Computed values

bare (101̄0) face of GaN, surface Ga atom (bonded to 3 N, and to Cl of the adsorbate; 0.1 Å below the adsorbate-free surface's top heavy atom; Ga-N 1.88 to 1.97 Å, Ga-adsorbate Cl 2.52 Å) beside intact adsorbed Si2Cl6, adsorbed at an areal density of 1.01/nm² by PBEsol ΔSCF on r2SCAN+rVV10 geometries (remark: its lab check passed, but had no case like this; partly dissociated, with a bond stretched by over 18%; at best metastable, as a reacted form is lower) => Ga 2p3/2 CLS relative to the substrate component 1.31 eV
clean Ru(0001) surface, band of the in-plane vibration of H bonded to three Ru (2 modes per cell) at the reacting site after the step Et* → CH2=CH2* + H* (earlier: Et is adsorbed alone), 1.0 nm² surface cell by rev-vdW-DF2 (remark: such values missed their lab check in r2SCAN+rVV10; the product may have lower forms) => intensity-weighted ⟨ν̃_harm⟩ 822 1/cm
Ga replacing Al near the interface of an amorphous Al₂O₃ layer on amorphous InGaZn₄O₇, z = 5.1 Å into a-Al₂O₃ (z = 0 at interface 2), bonding neighbors: 5 O by HSE06 (remark: one site in one model; shallow levels aren't counted) => stable charge state q for any EF in the a-InGaZn₄O₇ gap 0.00 e
the gas-phase protolysis Cu(P(CH3)3)(acac) + HI → Cu(P(CH3)3)I + Hacac, Hacac: acetylacetone (enol), acac: acetylacetonate by ωB97X-D3(BJ) => ΔS of reaction at 1 bar and 298 K 15.2 J/(mol K), reaction zero-point energy change ΔE_ZPE 16.4 kJ/mol
RhAl (Pm-3m), Cr on Al's site, rich limits set by the pure elements or spontaneous vacancies, ignoring other compounds by r²SCAN (remark: not checked against measurements) => dissolution energy of Cr from bulk Cr (Rh-rich) -0.27 eV, dissolution energy of Cr from bulk Cr (Al-rich) 1.51 eV
zinc-blende BN, C_B-Be_B pair, ground-state structure at each charge state q by r²SCAN (remark: the pair may not be bound; one charge would lose its carrier to a band; not checked against measurements) => ε(0/−2) − Ev 5.04 eV, ∂(ε(0/-2) − E_VBM)/∂P 17 meV/GPa, ∂(E_CBM − ε(0/-2))/∂P -14 meV/GPa
SiO₂ layer on the (11̄00) surface of GaN, Ga atom (bonded to 1 O at 1.87 Å and 3 N at 1.92 to 2.07 Å; 2.8 Å from the defect's centre; 1.6 Å into the GaN from the interface) at an N vacancy with added 2 H (charge 0; spin moment 1 μB; 0.3 Å into the amorphous SiO2 from the interface) in a stack by PBEsol ΔSCF on HSE06 geometries (remark: atoms' shifts narrowly missed their lab check; one small model of the interface; the mean of any spin-split line; atoms move off their sites; a lower structure may be missing) => Ga 2p chemical shift relative to the same atom in the absence of the defect -0.17 eV
wurtzite Al₀.₇₅Y₀.₂₅N(0001) sandwiched between short-circuited Co(0001) electrodes, 8 cation planes thick, ordered alloy with zigzag chains of the rarer cation, hcp Co strained to fit the film, abrupt single-domain model, planes counted from the interface that the polarization points away from by r2SCAN+rVV10 (remark: not checked against measurements) => average cation Bader charge in cation layer 1 2.27 e, average cation Bader charge in cation layer 2 2.28 e, average cation Bader charge in cation layer 3 2.28 e, average cation Bader charge in cation layer 4 2.28 e, average cation Bader charge in cation layer 5 2.28 e, average cation Bader charge in cation layer 6 2.28 e
P substituted at the Ni position in non-crystalline Ni₆₀Nb₄₀, avg. over sites by RPBE on r2SCAN geometries (remark: not checked against measurements; a learned potential made the glass; some hops differ from the host atom's; only 2 sites gave a value; sites were chosen for an easy hop of the host's atom) => dopant–vacancy pair binding energy, adjacent Ni vacancy, positive if attractive 0.17 eV
Si(001) surface covered with Si₄O₅N₂, Si dangling bond (backed by three Si, a model of the Pb1 centre) with As in place of the Si near the interface, depth in Si = 1.1 Å, relative to interface 2 by r²SCAN (remark: one site in one model; not checked against measurements) => passivation reaction energy (negative if exothermic) exchanging atoms with grey As and Si (Fermi level at mid-gap of Si) -1.35 eV
dissociation of adsorbed PF into F and P on the mixed Mo/Si-terminated (110) surface of tetragonal MoSi₂ by rev-vdW-DF2 (remark: this method missed its lab check; the saddle is mainly another motion than the bond's breaking) => transition-state energy relative to the adsorbed reactant 0.18 eV
3C-SiC (F-43m), Cr on C's site, charge +2, 2 unpaired electrons, Cr relaxed off the site, like an interstitial beside a vacancy by HSE06 (remark: from a small supercell, whose images affect the defect strongly) => shortest Cr–C distance among the neighbors of Cr and of its initial site 2.01 Å, distance r(Cr–C) for the 2nd to 3rd nearest of the C atoms adjacent to Cr or to its site before relaxation 2.05 Å, Cr–Si distance for the 3 nearest Si atoms among the neighbors of Cr and of its initial site 2.23 Å, d(Cr–Si) for the 4th–5th nearest Si atoms among those neighbouring Cr or its original site 2.48 Å, chromium–silicon separation for the 6th closest Si in the combined coordination environment of Cr and its unrelaxed site 3.42 Å
TiO₂ (anatase, (101) surface, no adsorbates), ordered monolayer of the phosphonic acid C11H26NO3P (R-PO(OH)2 → RPO3H* + H*, R = 11-aminoundecyl, H* on a surface anion) by r2SCAN+rVV10 on rev-vdW-DF2 geometries (remark: not checked against measurements; a small difference, which magnifies errors; at one density or more, protons moved, so the layer isn't quite the equation's product) => differential reaction energy per molecule from 3.45 to 5.17 molecules/nm² (negative = favorable) -2.6 eV
substitutional Rh atom in the top layer of Cu(100) by BEEF-vdW on rescaled rev-vdW-DF2 geometries (remark: the same calculation in rev-vdW-DF2 missed its lab check on pure metals) => substitutional formation energy E_form (Rh supplied by solid rhodium, Cu removed to solid copper) 0.41 eV, segregation energy relative to the equivalent site 5.4 Å below the surface (negative if this site is favored) 0.49 eV
an α-In2Se3-type monolayer of Ga2S3, at +2% biaxial strain, in a form with both metals fourfold, on the polar form's lattice by LDA (remark: not checked against measurements) => energy difference ΔE with respect to the polar phase 107.76 meV per 5-atom cell
breakdown of Rh(CH₂CHCH₂)(CO)₂ already adsorbed on rhodium (100) into Rh(CO)₂* and CH₂CHCH₂* by r2SCAN+rVV10//rev-vdW-DF2 (remark: this method puts whole depositions too far uphill) => reaction energy relative to isolated adsorbed species, without coadsorbate interactions -0.38 eV
HfB₂ (P6/mmm), H trapped at a vacancy of Hf, H adjacent to 1 B, relative to the defect-free crystal and gas-phase H₂, pure Hf as reservoir for the removed Hf by r²SCAN (remark: not checked against measurements) => solution energy without ZPE correction 5.16 eV, E_sol (with ZPE) 5.26 eV
additional S atom in a-WN, average over simulation cells, without tunneling correction by RPBE + harmonic transition-state theory on rescaled r2SCAN geometries and vibrations (remark: not checked against measurements; an unconverged hop may be higher; the glass itself settled at a site, which makes this unsure; a most stable site has a host atom moved to another place, and a lower one may have been missed; for H in metallic glasses such barriers are mostly above the measured ones; a learned potential made the glass; may be off by several orders of magnitude) => log10 diffusivity (m²/s, 25 °C) -83.2, log10 diffusivity (m²/s, 100 °C) -67.9, log10 diffusivity (m²/s, 400 °C) -40.7
interstitial H near the interface of HfO2/SiO2 on Si(110), 1.8 Å into the amorphous SiO2 from interface 1, the upper (110) face of Si against SiO2, bonded to 1 O at charge +1, bonded to 1 Hf + 1 Si at charge -1, Fermi level at the VBM of Si, against H2 molecules by r²SCAN (remark: one site in one model; not checked against measurements) => E^f (q = +1) 0.54 eV
amorphous indium-gallium oxide (1:1 In:Ga), In atom (with a share of the trapped electrons; neighbours O at 2.11, 2.16, 2.19 and 2.44 Å; nearest metal Ga at 2.57 Å; 1.87 Å from the defect) at an O vacancy with one H 2.4 Å away (charge -1; as H on metal; the missing O was bonded to 1 In and 2 Ga; the metals nearest to the vacant site are Ga at 1.3 Å, In at 1.9 Å, Ga at 2.2 Å, Ga at 3.6 Å and In at 3.6 Å) by LAK on r2SCAN geometries (remark: such values missed their lab check, which had only other elements; a learned potential made the glass; metals trap two of the electrons, and in HSE06 such forms are almost never as stable as charge +1) => nuclear quadrupole interaction constant C_Q(¹¹⁵In) -373 MHz, η (EFG) 0.69
amorphous gallium-zinc oxide (5:1 Ga:Zn), O atom (bonded to 2 Ga and 1 Zn at 1.83 to 1.95 Å) (the higher in coupling of 2 such), defect-free quenched configuration #8 by r²SCAN (remark: such values missed their lab check; a learned potential made the glass) => ¹⁷O QCC (C_Q) 5.34 MHz, η (EFG) 0.22
Si₂=N• dangling bond with added F near the polar-face Si₃N₄/Al₀.₂₅Ga₀.₇₅N interface, a-Si₃N₄/Al₀.₂₅Ga₀.₇₅N(0001̄) N-face, interface 2, 4.6 Å into the a-Si₃N₄ by HSE06 (remark: one site in one model; the passivant doesn't stay bonded at the defect; the defect moves or rebonds away from this site; this method missed its lab check) => isotropic 14N hyperfine splitting constant of the atom bearing the most spin density, in the -1 charge state 32.1 MHz
polar orthorhombic (Pca21) ZrO2 with Mg on 6.25% of the cation sites and compensating vacancies on 3.12% of the O sites, clamped to the polar phase's (001) plane at -2% biaxial strain, in its own lowest orientation, one quasi-random Zr30Mg2O62 cell by PBEsol (remark: not checked against measurements) => shortest lattice parameter of the pseudocubic cell 4.955 Å, intermediate pseudocubic lattice constant 5.123 Å, longest edge of the pseudocubic cell 5.263 Å
amorphous indium-zinc oxide (1:3 In:Zn), Zn atom (bonded to 4 O; 2.08 Å from the defect) at an O vacancy (charge +2; the missing O was bonded to 1 In and 3 Zn; nearest metals Zn at 2.1 Å, Zn at 2.1 Å, In at 2.5 Å, Zn at 2.8 Å and In at 3.3 Å) by HSE06 on r2SCAN geometries (remark: such values missed their lab check; a learned potential made the glass) => C_Q (e²qQ/h) of ⁶⁷Zn -21.8 MHz